Rh6Sn5B2 (space group P-62m) (r2SCAN structure) was studied in r²SCAN, where its product ρλ of resistivity and mean free path (constant mean free path, along a) equals 24.7 ×10⁻¹⁶ Ω m², its product ρλ of resistivity and mean free path (constant mean free path, along c) equals 21.2 ×10⁻¹⁶ Ω m² and its product ρλ of resistivity and mean free path (constant mean free path, from the conductivity's mean over directions) equals 23.4 ×10⁻¹⁶ Ω m².
the gas-phase reaction Zr(MeCp)2Me(OMe) + H2O → Zr(MeCp)2(OH)(OMe) + CH4 was studied in ωB97M-V//PBE0-D3(BJ) (remark: not checked against measurements), where its reaction enthalpy at 298 K equals -144.3 kJ/mol, its Gibbs energy of reaction at 298 K and 1 bar equals -142 kJ/mol, its Gibbs energy of reaction at 500 K and 1 bar equals -140 kJ/mol and its Gibbs energy of reaction at 700 K and 1 bar equals -138 kJ/mol.
Within LAK + Boltzmann transport, Al-terminated C2/m Al8Mo3(100) with a flat, clean surface (cut with its top layer 0.37 Å above the next (Al) layer, termination variant 1, primitive surface cell, cell with β = 101°) (remark: the same calculation in r2SCAN missed its lab check on pure metals) is found to have a diffuseness 1 - p of electron scattering (share of drift momentum lost, 0 if specular) of 0.156, an added resistivity times thickness per surface of a thick film (averaged over current directions) of 195.69 μΩ cm nm, an added resistivity times thickness per surface of a thick film (current along [010]) of 129.48 μΩ cm nm, an added resistivity times thickness per surface of a thick film (current along [001]) of 258.82 μΩ cm nm, a diffuseness 1 - p of electron scattering (share of drift momentum lost, 0 if specular) (before relaxation) of 0.162 and an added resistivity times thickness per surface of a thick film (if it were fully diffuse) of 1254.52 μΩ cm nm.
Within LAK ΔSCF on r²SCAN geometries, an O atom (neighbours Ga at 1.82 Å (which has 4 O), Zn at 1.88 Å (3 O), In at 2.54 Å (4 O); 3.37 Å from the defect) at an O vacancy (charge 0; the missing O was bonded to 2 In and 1 Ga; nearest metals In at 1.5 Å, Ga at 1.9 Å, Zn at 3.0 Å, In at 3.1 Å and Ga at 3.4 Å) in amorphous InGaZnO4 of low density (4.75 g/cm³) (remark: not checked against measurements; a learned potential made the glass; includes a lasting rearrangement of the glass) is found to have a core-level O 1s binding-energy shift (relative to its element's mean in the defect-free film) of -0.48 eV.
The reaction O-[C6H11]* + Hf(NMe2)4 → O-Hf(NMe2)3* + [C6H11]NMe2 (Hf(NMe2)4 = tetrakis(dimethylamido)hafnium) at a full inhibitor layer of 3-hexyne (bound by hexyne + H* → C6H11*; 2.8 per nm²) on Cu2O(100) with bridging OH at an areal density of 5.6/nm², standing in for copper's native oxide (simulation cell cross-section 1.43 nm²) was studied in rev-vdW-DF2//r²SCAN+rVV10 (remark: not checked against measurements; a higher saddle may lie on the way; from a constrained structure, not a true saddle), where its transition-state energy (relative to the separated reactants) equals 2.95 eV and its activation barrier (from the adsorbed state) equals 3.44 eV.
HfO2:Ta,N (P21/c monoclinic) with 12.5% cation-site Ta and 6.25% anion-site N (fully relaxed, single Hf28Ta4O60N4 SQS) was studied in HSE06 on r²SCAN+rVV10 geometries (remark: not checked against measurements), where its calculated band gap (counting any defect levels) equals 4.62 eV.
Within PBEsol ΔSCF on r²SCAN+rVV10 geometries, a surface O atom (bonded to H and 2 La, and to Hf of the adsorbate; level with the adsorbate-free surface's top heavy atom) beside the adsorbed product of the step O-H* + O-Hf(NMe2)3* → (O)2Hf(NMe2)2* + HNMe2 (earlier: Hf(NMe2)4 binds at O-H and loses NMe2 as HNMe2) on hydroxylated hexagonal La2O3(0001), with 10.0 OH per nm² (coverage 0.83 per nm²) (remark: its lab check passed, but had no case like this; one of several forms of this termination; the surface is metastable, as it has a lower form; the substrate's O line converged slowly; the product may have lower forms; a little less sure, as it converged slowly) is found to have a core-level O 1s binding-energy shift (relative to the substrate's own line) of 2.52 eV.
Within rev-vdW-DF2, the reaction Ru(dmbd)(CO)3* → Ru(CH3C(CH)C(CH2)CH3)(CO)3* + H* on Ru(0001) precovered with 5.0 O per nm² (1.59 nm² cell, dmbd: 2,3-dimethylbutadiene) is found to have a C-H distance in the transition state (breaking bond) of 1.61 Å, a magnitude of the transition state's imaginary frequency (rigid slab) of 843 cm-1, a net Bader charge on the adsorbate in the transition state of -0.90 e and a zero-point correction to the forward barrier of -0.18 eV.
Within r²SCAN+rVV10, tetrakis(dimethylamido)molybdenum adsorbed on W(110) (clean surface) (simulation cell cross-section 1.13 nm²) (remark: a lower, reacted state exists; the adsorbed molecule has a nearly broken bond) is found to have a shortest distance from the molecule's Mo to the surface's W of 2.62 Å, a shortest distance from the molecule's N to the surface's W of 2.16 Å, an elongation of the molecule's most stretched Mo-N bond on adsorption of 22 % and a net Bader charge of the adsorbed molecule of -1.05 e.
vapor-phase Mo(CO)3(PH3) splitting into neutral Mo(CO)2(PH3) and CO fragments was studied in ωB97M-V//ωB97X-D3(BJ) (remark: not checked against measurements), where its bond dissociation energy at 0 K equals 1.82 eV.
gaseous Ir(allyl)(chd) (chd: 1,3-cyclohexadiene) was studied in PBE0-D3(BJ), where its shortest Ir-C distance (centre to ligand) equals 2.102 Å, its longest Ir-C distance (centre to ligand) equals 2.175 Å, its intrinsic atomic orbital charge on the central Ir equals 0.55 e and its Bader charge on the central Ir equals 0.43 e.
Diffusion of interstitial Ti in tetragonal Mo2N (space group #141) was studied in RPBE on r²SCAN geometries (remark: not checked against measurements; the host's order may not be its lowest; the perfect host can distort, which makes this less sure; the ideal crystal is unstable in this method; a lower, rearranged form of the interstitial may be missing; a lower path may be missing), where its migration barrier (along [100]) equals 0.31 eV, its migration barrier (in all three dimensions) equals 0.58 eV and its solution energy at the highest saddle (against bulk Ti) equals 4.63 eV.
gaseous RhOCl(PF3) was studied in PW6B95-D3(BJ)//ωB97X-D3(BJ) (remark: the singlet is spin-contaminated, so the true gap may be twice this), where its energy of the singlet relative to the triplet equals 25.8 kJ/mol.
the gas-phase reaction ZrMe4 + H2O → ZrMe3(OH) + CH4 was studied in transition-state theory on ωB97M(2)//PBE0-D3(BJ) (remark: not checked against measurements; the reactants first form a complex; the barrier from the reactants' complex may be much higher), where its log10 of the rate per molecule in s⁻¹ under 100 Pa of the co-reactant (200 °C) equals 4.1, its log10 of the rate per molecule in s⁻¹ under 100 Pa of the co-reactant (300 °C) equals 3.9 and its log10 of the rate per molecule in s⁻¹ under 100 Pa of the co-reactant (400 °C) equals 3.8.
the electron-induced heterolytic cleavage SiH2BrI → SiHBrI⁺ + H⁻ in the gas phase was studied in ωB97M-V//ωB97X-D3(BJ) (remark: not checked against measurements), where its thermochemical threshold energy at 0 K equals 10.43 eV.
tetragonal Y2Pd2In (space group #127) (geometry optimized at the r²SCAN level) was studied in r²SCAN with spin–orbit coupling + Boltzmann transport with a constant mean free path (remark: the same calculation in r2SCAN missed its lab check), where its apparent carrier density from the size of the mean Hall coefficient at 295 K equals 8.75 ×10²² cm⁻³ and its Hall mobility at 295 K per nm of mean free path equals 0.365 cm²/(V s).
Within HSE06+rVV10 on r²SCAN+rVV10 geometries, Ni/1H-MoS2 free-standing monolayer with one S2 double vacancy, both S atoms of a column removed (one Ni atom) (adsorption site, 79-atom periodic sheet) is found to have a highest filled level relative to the vacuum (on the atom's side) of -6.19 eV and a lowest empty level relative to the vacuum (on the atom's side) of -4.46 eV.
Within RPBE//rev-vdW-DF2, the reaction TiCp(NH)* → Ti(NH)* + (Cp)* on N/Ti-terminated TiN(100) is found to have an activation barrier from the adsorbed reactant of 2.44 eV.
Within HSE, wurtzite Ga0.75Sc0.25N with Lu on 16.7% of the cation sites (stress-free, one quasi-random Ga28Sc12Lu8N48 cell) (remark: not checked against measurements) is found to have an electromechanical coupling kt² of 16.8 %.
Within ωB97X-D3(BJ), the transition state of the gas-phase reaction MoOCl4 + Si(NH2)(OSiH3)3 → MoO(NHSi(OSiH3)3)Cl3 + HCl (singlet path; second reactant: a molecular model of an amino group on oxide; surface modeled: silicon oxynitride) is found to have a Mo-Cl distance (breaking bond) of 2.97 Å, a Mo-Cl Mayer bond order (breaking bond) of 0.37, a H-N distance (breaking bond) of 1.46 Å, a H-N Mayer bond order (breaking bond) of 0.20, a Mo-N distance (forming bond) of 2.06 Å and a Mo-N Mayer bond order (forming bond) of 0.76.
cubic NiAl (space group #221) (under uniaxial strain perpendicular to (100), in-plane lattice parameters fixed) was studied in r²SCAN (remark: run without spin, though a magnetic state lies lower at the highest stress), where its volume change (at 18% tensile strain) equals 18.0 %.
Within ωB97M-V//ωB97X-D3(BJ), the bimolecular gas-phase exchange InCl3 + SiH2Cl2 → InHCl2 + SiHCl3 (remark: not checked against measurements) is found to have a reaction enthalpy at 298 K of -8.8 kJ/mol, a Gibbs energy of reaction at 100 °C and 1 bar of -10.3 kJ/mol, a Gibbs energy of reaction at 200 °C and 1 bar of -11.3 kJ/mol, a Gibbs energy of reaction at 300 °C and 1 bar of -12.4 kJ/mol and a Gibbs energy of reaction at 400 °C and 1 bar of -13.7 kJ/mol.
A Si vacancy in orthorhombic ZrSi2 (space group #63) was studied in r²SCAN + transition-state theory with r²SCAN vibrations (remark: this method missed its lab check on diffusion in compounds), where its log10 of the defect's own diffusion coefficient in cm²/s at 300 °C (along b) equals -15.1.
Within r²SCAN+rVV10, vacancy-compensated Nd-doped Hf0.5Zr0.5O2 (monoclinic, P21/c) with 18.8% Nd on cation sites and 4.69% vacancies on O sites (fully relaxed, single Hf13Zr13Nd6O61 SQS) (remark: a more distorted form of the stress-free monoclinic phase is lower) is found to have an effective coordination number of O of 3.2 and a mean bond length of O of 2.151 Å.
Within r²SCAN, a Zn atom (bonded to 4 O; 3.40 Å from the defect) at an O vacancy holding one H (charge +1; as H on metal; the missing O was bonded to 2 In and 2 Zn; nearest metals Zn at 1.8 Å, Zn at 1.9 Å, In at 2.0 Å, In at 2.6 Å and In at 3.7 Å) in amorphous In-Ga-Zn oxide (In:Ga:Zn = 4:2:3) (remark: such values missed their lab check; a learned potential made the glass) is found to have a quadrupole coupling C_Q of ⁶⁷Zn of -16.5 MHz and a field-gradient asymmetry η of 0.34.
Within ωB97X-D3(BJ), gaseous TaO2Br⁻ (doublet, anion of: bromodioxotantalum) is found to have a harmonic wavenumber (mode 1 of 6 in ascending order) of 83 cm-1, a harmonic wavenumber (mode 2 of 6 in ascending order) of 125 cm-1, a harmonic wavenumber (mode 3 of 6 in ascending order) of 210 cm-1, a harmonic wavenumber (mode 4 of 6 in ascending order) of 315 cm-1, a harmonic wavenumber (mode 5 of 6 in ascending order) of 891 cm-1 and a harmonic wavenumber (mode 6 of 6 in ascending order) of 958 cm-1.
the reaction Ir(cod)(Cp)* + O* → Ir(cod)* + cyclo[CH(O)CHCHCHCH]* on Ir(111) (cod: 1,5-cyclooctadiene) was studied in RPBE//rev-vdW-DF2 (remark: the path may rise further; only an estimate, as no saddle converged), where its activation barrier from the separately adsorbed reactants equals 2.13 eV.
the aqueous cleavage of the Si-O bond of Si(OH)3-OCH3 (a cluster model of deposited SiO2) by OH⁻ (3 additional explicit water molecules, 1 M etchant, associative mechanism) was studied in LC-ωPBE-D3(BJ)/SMD//B3LYP-D4 (remark: this method missed its lab check), where its Gibbs energy of the reactant complex relative to the separated reactants (25 °C) equals -2.7 kJ/mol, its Gibbs energy of the first transition state relative to the separated reactants (Si-O forms, 25 °C) equals 46.5 kJ/mol, its Gibbs energy of the intermediate relative to the separated reactants (adduct, 25 °C) equals 11.2 kJ/mol, its Gibbs energy of the second transition state relative to the separated reactants (Si-O breaks, 25 °C) equals 40.2 kJ/mol and its Gibbs energy of the product complex relative to the separated reactants (25 °C) equals -6.9 kJ/mol.
Within r²SCAN+rVV10, H2 adsorbed on Cu(100), with half a layer of Cl in fourfold hollows (c(2×2)) (simulation cell cross-section 1.01 nm²) (remark: not checked against measurements) is found to have a molecular adsorption energy (negative if bound) of -0.04 eV.
The etch step (*CH2)2(*O)SiF + H(g) → (*CH2)(*O)SiF• + *CH3 (H• breaking the Si-C back bond, from the C side; CH2 in place of two of the site's O neighbours) on SiO2(101) (α-cristobalite) with a surface hydroxyl density of 4.9 nm⁻² in the form of single silanols (1.63 nm^2 surface supercell) was studied in ωB97M-V//r²SCAN+rVV10 (remark: not checked against measurements), where its adsorption energy before reaction (negative if bound) equals 0.04 eV.
Within a collision-limit estimate on ωB97M(2)//PBE0-D3(BJ), the gas-phase reaction GeMe3(NH2) → GeMe2(NH2) + Me (remark: not checked against measurements) is found to have a log10 of an upper bound on the high-pressure rate constant in s⁻¹ (200 °C) of -18.5, a log10 of an upper bound on the high-pressure rate constant in s⁻¹ (300 °C) of -12.1 and a log10 of an upper bound on the high-pressure rate constant in s⁻¹ (400 °C) of -7.6.
gaseous CoCp(CO)⁺ (quartet, cation of: carbonyl(cyclopentadienyl)cobalt) was studied in ωB97X-D3(BJ) (remark: a ground state's spin is unsure), where its zero-point energy equals 2.516 eV.